With r2SCAN, we obtain for W3N2 in R-3m an atomic volume of 11 Å³ per atom.